First-principles data

At the r2SCAN with HSE06's shift level, non-crystalline Te80Ge14Sb6 (remark: a learned potential made the glass) shows a refractive index (1550 nm) of 4.794.
According to r2SCAN+rVV10, non-crystalline In2O3-doped SnO2 (20.5 mol% In2O3) (remark: a learned potential made the glass) has a gravimetric density of 6.650 g/cm^3, a Young's modulus E of 116.547 GPa, an average cation coordination of 5.806, an average bond length of 2.097 angstrom and a formation energy relative to the pure elements of -1.757 eV/atom.
At the r2SCAN+rVV10 level, amorphous Si83Ba17 oxide (remark: a learned potential made the glass) shows a specific mass of 2.93 g/cm^3.
According to DFT-HSE06, Eu at the Si position (Eu_Si) in non-crystalline N40O20Si40 (remark: this method failed its lab check in oxides; a learned potential made the glass; the carrier often lies away from the defect) has a standard deviation of the (0/-1) trap level above EV among sites of 0.33 eV.
At the r2SCAN+rVV10 level, non-crystalline S58As21Ge21 (remark: a learned potential made the glass) shows a ⟨Z*⟩ of As of 1.13 e, a ⟨Z*⟩ of Ge of 2.57 e and a ⟨Z*⟩ of S of -1.34 e.
At the DFT-r2SCAN level, non-crystalline HfO2-SiO2-La2O3 (molar ratio 86:10.4:3.6) (remark: a learned potential made the glass) shows a low-frequency dielectric constant of 17.029.
According to r2SCAN+rVV10, amorphous Hf74Ti15Sc11 oxide (remark: a learned potential made the glass; this method failed its lab check; its conductivities tend to be low) has a harmonic Allen-Feldman heat conductivity at 300 K of 0.868 W/m-K and a thermal diffusivity at 300 K of 0.335 mm²/s.
According to DFT-r2SCAN, non-crystalline Ta2O5-HfO2-La2O3-WO3 (molar ratio 38.5:36.9:15.4:9.2) (remark: a learned potential made the glass) has a low-frequency dielectric constant of 18.561.
At the DFT-r2SCAN level, Ir on In's site in amorphous InGaZnO4 (mean over sites) (remark: the same calculation in HSE06 failed its lab check; a learned potential made the glass) shows a double donor level (+1/+2) above Ev of 0.60 eV, a donor level (0/+1) above Ev of 1.40 eV, an acceptor level (-1/0) above Ev of 2.43 eV, a double acceptor level (-2/-1) above Ev of 2.56 eV and a transition level (-2/0) above Ev of 2.49 eV.
According to r2SCAN+rVV10, amorphous Al40Hf31Nb29 oxide (remark: a learned potential made the glass; this method failed its lab check; its conductivities tend to be low) has a vibrational thermal conductivity at 100 K in the Allen–Feldman model of 0.390 W/m-K, a vibrational thermal conductivity at 150 K in the Allen–Feldman model of 0.563 W/m-K, a vibrational thermal conductivity at 200 K in the Allen–Feldman model of 0.696 W/m-K, a vibrational thermal conductivity at 250 K in the Allen–Feldman model of 0.796 W/m-K, a vibrational thermal conductivity at 400 K in the Allen–Feldman model of 0.966 W/m-K and a vibrational thermal conductivity at 500 K in the Allen–Feldman model of 1.02 W/m-K.
At the r2SCAN+rVV10 level, non-crystalline As36S36Ge28 (remark: a learned potential made the glass) shows a harmonic cV at 100 K of 0.245 kJ/(kg K), a harmonic cV at 150 K of 0.314 kJ/(kg K), a harmonic cV at 200 K of 0.352 kJ/(kg K), a harmonic cV at 250 K of 0.374 kJ/(kg K), a harmonic cV at 300 K of 0.388 kJ/(kg K) and a harmonic cV at 400 K of 0.403 kJ/(kg K).
According to r2SCAN+rVV10, non-crystalline SnO2-Al2O3-ZnO (molar ratio 69.1:21.2:9.7) (remark: a learned potential made the glass) has a harmonic cV at 500 K of 0.543 kJ/(kg K) and a harmonic cV at 600 K of 0.564 kJ/(kg K).